First-principles data

Ni3Sn (space group Pmmn) ((010) top surface, current along [100], single crystal with fully diffuse surfaces, with the a axis shorter than b) was studied in r2SCAN + a Boltzmann size-effect model (remark: not checked against measurements; its bulk resistivity comes from a calculation that missed its lab check), where its resistivity at 295 K for a film thickness of 5 nm equals 15.9 μΩ cm, its resistivity at 295 K for a film thickness of 10 nm equals 11.5 μΩ cm and its resistivity at 295 K for a film thickness of 20 nm equals 9.12 μΩ cm. Within RPBE//rev-vdW-DF2, the reaction Ti(HCl)(NH)Cl* → Ti(NH)Cl* + HCl* on N/Ti-terminated TiN(100) (remark: freeing the products takes more than this barrier; a reactant or product has no intact minimum) is found to have a forward activation barrier from the adsorbed reactant of 0.09 eV. W(CO)6 adsorbate on a bare germanium (100) substrate, p(2×2) buckled-dimer surface (coverage 0.78 per nm², reacted: split into WC5O5 (on Ge) and CO (on Ge), 1 W-C bond opened) was studied in r2SCAN+rVV10 (remark: this method missed its lab check; other products may be lower), where its reactive chemisorption energy, gas-phase reference (negative = exothermic) equals -1.09 eV. AlHI2 → AlHI + I (gas phase) was studied in r2SCAN-D4//ωB97X-D3(BJ) (remark: not checked against measurements), where its 0 K bond dissociation energy equals 3.39 eV. Within rev-vdW-DF2, an AbA-CbC-stacked antiparallel bilayer with MoSe2 on top of WSe2 (registry given bottom first, anions in caps, strained to a shared lattice constant a, symmetric dual-gate FET doping, electronic T = 300 K, frozen ions) (remark: not checked against measurements) is found to have an electronic free energy relative to AbA BaB stacking with 3×10¹³ electrons per cm² of 25.95 meV per unit cell. Within scalar-relativistic ωB97M-V, a pair of neutral Ca and Zr atoms in vacuum (ΔE = E_pair − ΣE_atom, lowest electronic state identified) (remark: not checked against measurements) is found to have an interatomic potential energy U(r) at r = 1.2 Å of 58.21 eV, an interatomic potential energy U(r) at r = 1.3 Å of 39.29 eV, an interatomic potential energy U(r) at r = 1.4 Å of 26.61 eV, an interatomic potential energy U(r) at r = 1.5 Å of 17.97 eV, an interatomic potential energy U(r) at r = 1.6 Å of 12.11 eV and an interatomic potential energy U(r) at r = 1.8 Å of 5.355 eV. Within r2SCAN with semicore states, an O atom (bonded to 2 In and 1 Zn at 1.94 to 2.13 Å) in InGaZnO4 (amorphous) (defect-free quenched configuration #2) (remark: such values missed their lab check; a learned potential made the glass) is found to have a ¹⁷O quadrupolar coupling constant C_Q of 5.37 MHz. Within r2SCAN+rVV10, titanium- and carbon-doped cubic rocksalt Al0.67Sc0.33N (2.08% of cation sites and 2.08% of anion sites, respectively) (stress-free, Al31Sc16TiCN47 SQS supercell, one configuration) (remark: this method missed its lab check) is found to have a relative energy with respect to the wurtzite phase of 93.3 meV per formula unit. Within r2SCAN-D4/SMD//B3LYP-D4, the breaking of the germanium-germanium bond in Ge(GeH3)(OH)2-GeH3 (a molecular model of germanium) by the H2F3⁻ ion in water (explicit solvation by 3 further H2O, 1 mol dm⁻³ etchant, by an associative mechanism) (remark: this method missed its lab check) is found to have a Gibbs free energy of association of the separated reactants into the reactant complex at 25 °C of 13.3 kJ mol⁻¹, a free energy of the Ge–F bond-forming transition state TS1 relative to the isolated reactants at 25 °C of 45.3 kJ mol⁻¹, a free energy of intermediate 1 (adduct) at 25 °C with respect to the separated reactants of 36.6 kJ mol⁻¹, a ΔG(separated reactants → TS2) for Ge–Ge bond cleavage at 25 °C of 108.3 kJ mol⁻¹, a Gibbs energy of the 2nd intermediate with respect to the infinitely separated reactants at 25 °C (bond ruptured, new group attached to the centre) of 100.0 kJ mol⁻¹ and a Gibbs free energy change at 25 °C from the separated reactants to the third transition state (2 H transfers) of 96.5 kJ mol⁻¹. the aqueous half-reaction [Cu(NO2)(H2O)5]⁺ + e⁻ ⇌ [Cu(NO2)(H2O)3] + 2 H2O (ligand, in any protonation state: nitrite) was studied in ωB97M-V/SMD//B3LYP-D4 with no outer waters and a literature proton hydration energy (remark: this method missed its lab check; the method's mean absolute error on like measurements is 0.49 V), where its E⁰ vs. standard hydrogen electrode equals 0.64 V. the reaction RhH(PF3)2* → Rh(PF3)2* + H* on Al/Rh-terminated RhAl(110) was studied in optB88-vdW//rev-vdW-DF2 (remark: this method puts whole depositions too far uphill), where its reaction energy at infinite separation of the adsorbed species equals -0.25 eV. The reaction [C4H11O3Si]* + Mo(CO)6 → [C4H11O3Si]Mo(CO)5* + CO at a full inhibitor layer of butyltrihydroxysilane (bound by Si(nBu)(OH)3 + NH2* → SiC4H11O3* + NH3; 3.4 per nm²) on amorphous Si3N4 with 4.3 NH2 and 4.3 NH per nm² (1.16 nm² cell, gas at 10 Pa) was studied in transition-state theory on r2SCAN+rVV10 (remark: not checked against measurements; from a constrained structure, not a true saddle; its edge-sharing tetrahedra may be unusually reactive; one patch of a glass that a learned potential made; the slab has a lower form; with estimated vibrations), where its Arrhenius activation energy for reaction from the adsorbed state (250 °C) equals 1.66 eV, its log10 of the prefactor of the reaction from the adsorbed state in s⁻¹ at 250 °C equals 12.2, its log10 of the forward rate constant from the adsorbed state (s⁻¹) at 250 °C equals -3.8 and its log10 of the reaction probability at 250 °C equals -16.6.